Simulation summary

* Sc-Hf-Ru-Co compound ScHfRuCo in P4mm: DFT (PBEsol) density of states within about 0.2 eV of the Fermi level 0.398 states/eV per atom, mean Fermi velocity 3.765 10⁵ m/s, spin polarisation near the Fermi level -3.11 %, shear modulus (Hill average) 77.62 GPa, Young's modulus (Hill average) 201.0 GPa, elastic constant C11 301.9 GPa
* La-Pd-Au-In compound LaPdAuIn in R3m: DFT (PBEsol) density of states within about 0.2 eV of the Fermi level 0.617 states/eV per atom, mean Fermi velocity 5.310 10⁵ m/s, shear modulus (Hill average) 27.55 GPa, Young's modulus (Hill average) 74.22 GPa, elastic constant C11 136.0 GPa, elastic constant C12 84.75 GPa
* barium nitride Ba₂N in R-3m, (10-11) surface plane, 6.7 Å thick film: r2SCAN meta-GGA density of states within about 0.2 eV of the Fermi level 0.475 states/eV per atom
* Sc₂Ti₂CBi₂ in I4/mmm, (001) surface plane, 7.4 Å thick film: DFT (PBEsol) density of states within about 0.2 eV of the Fermi level 0.778 states/eV per atom
* Ni2AgSn, (100) film, about 9 Å thick ({0001} on the underlying hexagonal axes), with Bi for the outermost Sn: WC density of states within about 0.2 eV of the Fermi level 0.649 states/eV per atom
* AuPb3 in I-42m, (101) surface, 8.0 Å film: DFT-LDA (remark: doubtful) density of states within about 0.2 eV of the Fermi level 0.450 states/eV per atom
* Ir-Cu compound Ir₈Cu in I4/mmm, (100) surface plane, 4.0 Å thick film: r²SCAN+SOC density of states within about 0.2 eV of the Fermi level 1.236 states/eV per atom
* Sc2NiAl in P4/mmm: HSEsol density of states within about 0.2 eV of the Fermi level 0.473 states/eV per atom, mean Fermi velocity 4.691 10⁵ m/s
* Mg-Rh-Cu compound Mg₄RhCu in I422, (100) surface plane, 12.6 Å thick film: WC density of states within about 0.2 eV of the Fermi level 0.442 states/eV per atom
* Ta-Pt compound TaPt₂ in I4/mmm, (110) surface plane, 7.2 Å thick film: AM05 density of states within about 0.2 eV of the Fermi level 0.557 states/eV per atom
* Co2Ni2GeSi3 in Fmm2, (110) surface, 8.8 Å film: HISS density of states within about 0.2 eV of the Fermi level 0.149 states/eV per atom, largest spin moment on one atom 1.651 μB
* Sc-Rh-Pd compound Sc₅RhPd₄ in P4/mmm, (101) surface plane, 12.8 Å thick film: r2SCAN meta-GGA (remark: doubtful: the k-mesh, or the interpolation on it, may be too coarse) density of states within about 0.2 eV of the Fermi level 0.537 states/eV per atom
* VPt₂S₄Te₂ in C2/m, isolated sheet, 2L: HSE06+D3(BJ) density of states within about 0.2 eV of the Fermi level 0.111 states/eV per atom, largest spin moment on one atom 1.496 μB
* Ti6WAl5 in Cmmm, (010) surface, 6.2 Å film: DFT (PBEsol) density of states within about 0.2 eV of the Fermi level 1.366 states/eV per atom
* Ti-Pd compound Ti₂Pd₃ in Cmcm, (110) surface plane, 4.4 Å thick film: HSE06 hybrid DFT density of states within about 0.2 eV of the Fermi level 0.772 states/eV per atom
* ZrNb2CN2 in P-3m1, (10-10) surface, 10.9 Å film: DFT (PBEsol) density of states within about 0.2 eV of the Fermi level 0.393 states/eV per atom